Simulation summary

compound; symmetry; system; method; remark; result
hydrogen interstitial in melt-quenched amorphous InGaZnO4 (270 K/ps); -; mean over sites; DD-PBE0; "a learned potential made the glass; not checked against measurements; some of its traps are shallow in r2SCAN, and may ionise in a larger cell"; "(-/+) defect level below the bottom of the conduction band -0.16 eV; energy of the conduction band minimum relative to the (+1/-1) transition level, after any downhill hop at each charge -0.14 eV"
the reaction MoF5* → MoF4* + F* on Si-terminated tetragonal MoSi2(112) precovered with 6.5 Cl per nm²; -; 1.24 nm² cell; rev-vdW-DF2; "this method missed its lab check on clean surfaces' barriers; the surface itself rearranges; the layer rearranges into a higher form than its reference, and a lower one may exist; may include a further rebuilding of the surface; it binds differently on the clean surface"; transition-state energy relative to that on the clean surface, both referenced to the gas phase 1.85 eV
the gas-phase dissociative electron attachment e⁻ + SiCl3(iPr-amd) → SiCl2(iPr-amd) + Cl⁻; -; iPr-amd: N,N'-diisopropylacetamidinato; PBE0-D3(BJ)//ωB97X-D3(BJ); not checked against measurements; 0 K thermochemical threshold energy 0.89 eV
2H-MoS2; P63/mmc; Cl on S's site next to interstitial H, 2H polytype, at the measured lattice, charge -1, Cs symmetry, local vibrational mode: the highest of 4, mainly a stretch of Mo-H; r²SCAN; -; "Δω_harm (H→D at the defect) -385.3 cm⁻¹; harmonic isotopic frequency ratio ω_H/ωD (D substituted for the H atom of the defect) 1.403"
anatase TiO2(001) with a terminal hydroxyl coverage of 4.7 OH/nm²; -; reaction O-H* + Ti(OMe)4 → O-Ti(OMe)3* + MeOH (first ligand exchange), 1.28 nm² cell; ωB97M-V//r2SCAN+rVV10; not checked against measurements; "pre-reaction adsorption energy, negative when bound -2.38 eV; E_rxn (separated products vs. separated reactants) -1.22 eV; energy of the separated products relative to the separated reactants, at the best site found -1.48 eV; energy change from separated reactants to products still adsorbed on the surface -1.53 eV; E_des of the gaseous product 0.31 eV"
4H-SiC; -; antisite carbon on the silicon sublattice complexed with a fluorine atom occupying a carbon lattice site, on the hexagonal site of Si and the quasi-cubic site of C, net spin 1 μB at charge +2 and 0 μB at charge +1; r²SCAN; "may be a broken-symmetry spin state; such values missed their lab check"; "E_rel (q = +2, from the q = +1 geometry) 0.45 eV; E_rel (q = +1, from the q = +2 geometry) 0.37 eV"
(V_O + S) near the interface of amorphous SiO2 with overlying orthorhombic Hf0.5Zr0.5O2(100); -; 0.7 Å into the orthorhombic Hf0.5Zr0.5O2 from interface 1; TASK; "one site in one model; the defect moves or rebonds away from this site; includes a wider rearrangement of the stack; the same calculation in HSE06 missed its lab check"; defect charge transition energy (+6/+2) above the valence band edge of orthorhombic Hf0.5Zr0.5O2 1.34 eV
hexagonal La2O3; P-3m1; F on O's site next to Sr on La's site, charge +1, spin 1/2, on the O site with 6 La at a mean 2.73 Å, about C1 symmetry, nucleus: O with 3 La at 2.34 to 2.49 Å and 1 Sr at 2.43 Å, 3.06 Å from the atom with the most spin; HSE; a lower, rearranged state exists; "isotropic part of the ¹⁷O hyperfine tensor -5.86 MHz; anisotropic ¹⁷O hyperfine coupling constant b (A∥ = a + 2b) -8.28 MHz; ¹⁷O quadrupole coupling constant -1.55 MHz; EFG asymmetry (Vxx − Vyy)/Vzz 0.29; net spin within the atom's Voronoi cell 0.047 electrons; integrated s spin density inside the atomic PAW sphere 0.001 electrons"
hydroxylated α-Al2O3(0001) surface with 15.3 nm⁻² of bridging OH; -; "reaction O-H* + O-AlH2(NEtMe2)* → (O)2AlH(NEtMe2)* + H2 (later ligand exchange; following O-H* + AlH3(NEtMe2) → O-AlH2(NEtMe2)* + H2; the grafted Al is bonded to one O and one OH of the surface), 1.37 nm² cell"; HSE06-D3(BJ)//r2SCAN+rVV10; "not checked against measurements; the product probably has a lower form"; "energy of reaction including desorption of the gaseous product -0.22 eV; reaction energy to the bound products, pre-desorption -0.33 eV; desorption energy E_des of the gaseous product 0.11 eV"
monoclinic ZrO2; -; titanium atom occupying a zirconium lattice site complexed with a vacant oxygen site, charge -1, spin 1/2, on the O site with 3 Zr at a mean 2.09 Å, about C1 symmetry, nucleus: O with 3 Zr at 2.12 to 2.20 Å and 1 Ti at 2.40 Å, 2.4 Å from the atom with the most spin; HSE; -; "isotropic part of the ¹⁷O hyperfine tensor -6.39 MHz; anisotropic ¹⁷O hyperfine coupling constant b (A∥ = a + 2b) -0.64 MHz; ¹⁷O quadrupole coupling constant -0.81 MHz; EFG asymmetry (Vxx − Vyy)/Vzz 0.58; net spin within the atom's Voronoi cell 0.010 electrons; integrated s spin density inside the atomic PAW sphere 0.001 electrons"
AuAl2; Fm-3m; Ir on Au's site, rich limits set by the pure elements or spontaneous vacancies, ignoring other compounds; PBEsol on r2SCAN geometries; not checked against measurements; "heat of solution of bulk iridium at the Au-rich limit -0.89 eV; heat of solution of bulk iridium at the Al-rich limit -2.25 eV"
vapor-phase abstraction reaction of IrH(PF3)4 with hydrogen atoms producing Ir(PF3)4 and H2; -; -; ωB97M-V//ωB97X-D3(BJ); "this method missed its lab check on activation energies; strong spin-orbit coupling is left out"; activation enthalpy at 298 K relative to the separated reactants on the doublet surface 4.5 kJ mol⁻¹
Kr + Rh system (two neutral atoms in free space); -; lowest electronic state found, head-on collision, by centre-of-mass energy; scalar-relativistic CCSD(T); not checked against measurements; "internuclear separation at closest approach for E = 3 eV 1.906 Å; internuclear separation at closest approach for E = 10 eV 1.659 Å; internuclear separation at closest approach for E = 30 eV 1.410 Å; internuclear separation at closest approach for E = 100 eV 1.136 Å; internuclear separation at closest approach for E = 300 eV 0.902 Å; internuclear separation at closest approach for E = 1000 eV 0.652 Å"
amorphous ternary oxide containing indium and zinc in a mole ratio of 1 to 2; -; "Zn atom (bonded to 4 O; 3.80 Å from the defect) at an O vacancy holding one H (charge -1; as H on metal; the missing O was bonded to 3 Zn; nearest metals Zn at 1.7 Å, Zn at 1.7 Å, Zn at 2.8 Å, Zn at 3.1 Å and In at 3.1 Å)"; LAK on r2SCAN geometries; "such values missed their lab check; a learned potential made the glass; it may ionize in a larger cell; metals trap two of the electrons, and in HSE06 such forms are almost never as stable as charge +1; includes a lasting rearrangement of the glass"; ⁶⁷Zn quadrupole coupling constant (C_Q) -14.8 MHz
In2O3 with an amorphous structure; -; "In atom (bonded to 4 O; 3.76 Å from the defect) at an O vacancy (charge +2; the missing O was bonded to 3 In; nearest metals In at 2.1 Å, In at 2.2 Å, In at 2.5 Å, In at 3.4 Å and In at 3.8 Å)"; LAK on r2SCAN geometries; "such values missed their lab check, which had only other elements; a learned potential made the glass"; ¹¹⁵In C_Q -108 MHz
reaction Ru(PhEt)(chd)* → Ru(chd)* + PhEt* on Ru(10-15) precovered with 5.9 O per nm²; -; 1.69 nm² cell, PhEt: ethylbenzene, chd: 1,3-cyclohexadiene; harmonic transition-state theory on RPBE//rev-vdW-DF2; "the layer rearranges into a higher form than its reference, and a lower one may exist; the search may have missed a lower arrangement of the layer; may be too fast, as any rise to the separated fragments isn't counted"; log₁₀ of the reaction probability per gas-surface collision at 300 °C, without blocking by the layer -8.5